| crystal | theory | remark | work of separation to the crystal's plain, relaxed faces [J/m²] |
|---|---|---|---|
| Σ7 (0001) twist grain boundary in hcp Ti | DFT (r2SCAN) | not checked against measurements; r2SCAN puts another bulk phase lower | 3.56 |
| Σ9 (114) twin boundary in B20 CoSi | DFT (r2SCAN) | not checked against measurements; r2SCAN probably overstates its magnetism | 3.08 |